The (110) face of CeN (cerium(III) nitride) [Fm-3m] (7.1-Å-thick slab) was studied in DFT (r2SCAN), where its WF equals 2.3 eV.
Within WC, the intermetallic MgTiIrAl (110) surface [F-43m] (17.5-Å-thick slab) is found to have a theoretical energy gap of 0.0 eV.
Within DFT (r2SCAN), a neutral vacancy on the copper sublattice (site 3 of 4) in copper zinc germanide Cu9Zn2Ge [P4/mmm] (simulation box of 48 atoms) is found to have a D(E) averaged from about 0.4 eV below to about 0.4 eV above EF of 0.284 states/eV per atom.
the AlBAs2 (11-20) surface [R3m] (3.7-Å-thick slab) was studied in hybrid DFT (HSE06) (remark: doubtful: it includes the strain energy of another functional's geometry), where its surface energy γ equals 0.5 J/m^2.
the tantalum tungsten carbide Ta3W2C5 [Immm] was studied in r2SCAN+SOC, where its theoretical energy gap equals 0.0 eV.
Within DFT-PBEsol, the magnesium cadmium telluride Mg2Cd3Te5 [I-4m2] is found to have a ΔEf of -0.6 eV atom⁻¹.
Within DFT (r2SCAN), the L12 MnPt3 (311) surface [Pm-3m] (3.5-Å-thick slab) (remark: doubtful: it includes the strain energy of another functional's geometry) is found to have a surface energy γ of 2.1 J/m^2.
A neutral vacancy on the tin sublattice (6-fold site) in intermetallic La2Ag2Sn3 [P2_1/m] (simulation box of 28 atoms) was studied in DFT (LDA), where its D(E) averaged from about 0.4 eV below to about 0.4 eV above EF equals 0.373 states/eV per atom.
the copper cobalt iridium sulfide Cu2CoIrS4 [Pm] was studied in DFT (LDA), where its CBM effective mass equals 0.42 m_0.
TaNb3Au2 [Imma] was studied in DFT-PBEsol, where its ΔEf equals -0.1 eV atom⁻¹.
Within DFT-PBEsol, a slab cut parallel to the (010) plane of intermetallic Pt5In (thickness ≈ 8 Å, indexed as {110} in the underlying cubic cell, Rh substituted for the outermost Pt) is found to have an average nearest-neighbour interatomic distance of 2.643 Å, a thickness t measured between outermost atomic centres of 6.707 Å and a distance from a substituted site to the nearest host atom in the film of 2.627 Å.
the intermetallic La4YGa5 (101) surface [P4/mmm] (10.8-Å-thick slab) was studied in DFT (LDA), where its D(E) averaged from about 0.2 eV below to about 0.2 eV above EF equals 0.828 states/eV per atom.
Within hybrid DFT (HSE06), a neutral vacancy on the indium sublattice (site 1 of 3) in intermetallic Sc2RhIn8 [P4/mmm] (pure-element reservoirs, 33-atom supercell) (remark: doubtful: it includes the strain energy of another functional's geometry) is found to have a formation energy of 0.6 eV.
Within DFT-PBEsol, the hafnium vanadium carbide Hf2V2C3 [C2/m] is found to have a Debye characteristic temperature from elastic data of 562.9 K.
Within HISS+SOC, Cs2Y2S3Te [P3m1] is found to have a theoretical energy gap of 1.7 eV.
The (100) surface of Ca2HfO4 [Pbam] (14.2 Å film) was studied in r2SCAN+SOC, where its surface energy γ equals 1.6 J/m^2.